NH3* → NH2* + H* on N-precovered, Si-terminated TaSi2(10-12) (7.9 N/nm²), lateral cell area: 1.53 nm² / rev-vdW-DF2 (remark: not checked against measurements; the surface itself rearranges; the search may have missed a lower arrangement of the layer; may include a further rebuilding of the surface) / reaction energy (each species adsorbed separately): -1.02 eV
hexagonal GaN, Li_Ga center, defect conc. 1E20/cm³, zero charge, 2 unpaired e⁻ / HSE06 (partly with r2SCAN force constants) + T-matrix and Boltzmann transport (remark: the same calculation in r2SCAN missed its lab check; leaves out scattering by the defect's spin or reorientation; the change in the bonds probably reaches beyond the atoms calculated; from a small supercell, whose images affect the defect strongly; rough, as its distortion may be an artifact of one k-point) / lattice thermal conductivity at 300 K (perpendicular to c): 89.7 W/(m K) / lattice thermal conductivity at 300 K (along c): 91.5 W/(m K)
clean cobalt (0001) surface, ordered monolayer of the carboxylic acid C12H24O3 (R-COOH → RCOO* + ½ H2, R = 11-hydroxyundecyl), Γ = 5.44 molecules nm⁻², 2/cell / r2SCAN+rVV10 on rev-vdW-DF2 geometries (remark: not checked against measurements; uncertain by about 0.2 μB) / change in the ferromagnetic slab's spin moment on coating: 0.2 μB per molecule
monoclinic (P21/c) Hf0.5Zr0.5O2 with Sc on 12.5% of the cation sites and compensating vacancies on 3.12% of the O sites, clamped to the polar phase's (001) plane at 0% biaxial strain, in its own lowest orientation, one quasi-random Hf14Zr14Sc4O62 cell / r2SCAN meta-GGA (remark: not checked against measurements) / energy relative to the polar Pca21 film: -39.8 meV per formula unit
In-Ga-Zn oxide (amorphous, 3:2:1 metal atomic ratio), In atom (bonded to 6 O; 3.78 Å from the defect) at an O vacancy holding one H (charge -1; as H on metal; the missing O was bonded to 1 In, 1 Ga and 1 Zn; nearest metals In at 1.7 Å, Ga at 1.8 Å, Ga at 2.7 Å, Ga at 3.1 Å and In at 3.7 Å) / r2SCAN meta-GGA (remark: such values missed their lab check, which had only other elements; a learned potential made the glass; metals trap two of the electrons, and in HSE06 such forms are almost never as stable as charge +1; includes a lasting rearrangement of the glass) / quadrupole coupling C_Q of ¹¹⁵In: -184 MHz / field-gradient asymmetry η: 0.71
gas-phase protolysis MgCp2 + HCOOH → Mg(HCOO)Cp + CpH / ωB97M-V//ωB97X-D3(BJ) / Eckart tunneling factor at the highest transition state (100 °C): 1 / Eckart tunneling factor at the highest transition state (200 °C): 1 / Eckart tunneling factor at the highest transition state (300 °C): 1 / Eckart tunneling factor at the highest transition state (400 °C): 1
alpha-quartz SiO2 in P3221, B on Si's site next to Ge on Si's site, net spin 1 μB at charge 0 and 0 μB at charge -1 / HISS (remark: such values missed their lab check) / relaxation energy (charge 0, from the geometry of charge -1): 1.53 eV / Huang Rhys factor (charge 0, from the geometry of charge -1): 47 / effective phonon energy (charge 0, along the 0/-1 configuration coordinate): 27 meV / relaxation energy (charge -1, from the geometry of charge 0): 2.51 eV / Huang Rhys factor (charge -1, from the geometry of charge 0): 38 / effective phonon energy (charge -1, along the 0/-1 configuration coordinate): 62 meV
gaseous AlMe(dmae), name: (2-dimethylaminoethoxo)(methyl)aluminium / binary-encounter-Bethe (BEB) theory on G0W0 levels//ωB97X-D3(BJ) (remark: not checked against measurements) / total electron-impact ionization cross section at 50 eV: 21.0 Å² / total electron-impact ionization cross section at 70 eV: 22.1 Å² / total electron-impact ionization cross section at 100 eV: 21.4 Å² / total electron-impact ionization cross section at 200 eV: 16.8 Å² / total electron-impact ionization cross section at 500 eV: 9.83 Å² / total electron-impact ionization cross section at 1000 eV: 5.94 Å²
beta-CSi, F_C center, net charge: +2, unpaired electrons: 1, free-carrier scattering omitted / r2SCAN + T-matrix and Boltzmann transport (remark: this method missed its lab check on dopants that give free carriers; the defect's scattering is probably a little low; leaves out scattering by the defect's spin or reorientation; may not be converged in the phonon mesh; rough, as an atom is too loosely held to be harmonic) / lattice thermal conductivity at 300 K (1e17 defects/cm³): 503 W/(m K) / lattice thermal conductivity at 300 K (1e18 defects/cm³): 484 W/(m K) / lattice thermal conductivity at 300 K (1e19 defects/cm³): 378 W/(m K) / lattice thermal conductivity at 300 K (1e20 defects/cm³): 163 W/(m K)
MoO2(acac)2 on Mo(110) with 14.3 Zn/nm² preadsorbed, 1.75 nm² cell, acac: acetylacetonate / r2SCAN+rVV10//rev-vdW-DF2 (remark: the same calculation in rev-vdW-DF2 missed its lab check on clean surfaces) / adsorption energy (negative if bound): -2.38 eV
Rh in Fm-3m, randomly placed Ge atoms on Rh sites, 12.0 per 100 lattice sites, atoms at rest, averaged over directions / r2SCAN + Kubo-Greenwood on PBEsol geometries / residual resistivity: 44.4 μΩ cm / residual resistivity per defect concentration: 3.7 μΩ cm per % of sites
2 added F at a regular Si-Si bond near the Si4O5N2/Si(001) interface, a-Si4O5N2 side of interface 2, d = 0.1 Å / HSE06 hybrid DFT (remark: one site in one model; a lower state of another sort isn't counted; not checked against measurements) / binding energy (positive if bound) relative to 2 free F atoms (charge 0 before and after): 8.38 eV / binding energy (positive if bound) relative to 2 free F atoms (Fermi level at the VBM of Si): 8.38 eV / binding energy (positive if bound) relative to 2 free F atoms (Fermi level at mid-gap of Si): 8.38 eV / binding energy (positive if bound) relative to 2 free F atoms (Fermi level at the CBM of Si): 8.38 eV
amorphous In-Ga-Zn oxide (In:Ga:Zn = 1:2:1), O atom (bonded to 1 In, 2 Ga and 1 Zn at 1.90 to 2.23 Å), defect-free, quenched sample 5 / HSE06 on r2SCAN geometries (remark: such values missed their lab check; a learned potential made the glass) / quadrupole coupling C_Q of ¹⁷O: 2.31 MHz
interstitially incorporated Ga in amorphous Ru70Ta30, initially placed in the largest voids and relaxed, averaged over sites / PBEsol on r2SCAN geometries (remark: the same calculation in r2SCAN missed its lab check; a learned potential made the glass; other atoms move most in some hops; single hops understate the barrier to diffusion) / barrier of the easiest single hop: 1.55 eV
initially bare Si(100), with buckled dimers (p(2×2)), then modified (added HBr: 5.1 per nm²), recoil ejection of H from the surface, kick along the outward normal to the H atom, which has 1 H-Si bond to the surface and lies 1.07 Å below the highest atom, 1.18 nm² cell at 0 K / r2SCAN meta-GGA (remark: this method missed its lab check on differences between elements' cohesive energies) / frozen-atom removal energy (to take neutral H far away with every atom frozen): 3.58 eV
In-Ga-Zn oxide (amorphous, 2:1:3 metal atomic ratio), O atom (bonded to 2 In, 1 Ga and 1 Zn; 3.72 Å from the defect) at interstitial H (charge -1; as a hydroxyl; nearest metals In at 2.5 Å, In at 2.5 Å, Zn at 2.9 Å, In at 2.9 Å and Zn at 3.0 Å) / r2SCAN meta-GGA (remark: not checked against measurements; a learned potential made the glass; metals trap two of the electrons, and in HSE06 such forms are almost never as stable as charge +1; includes a lasting rearrangement of the glass; without the cell's charged background, about 0.2 eV higher per unit of positive charge; with the core hole its sign may differ) / initial-state O 1s binding-energy shift (relative to its element's mean in the defect-free film): 0.30 eV / initial-state O 1s binding-energy shift (relative to the same atom without the defect): -0.09 eV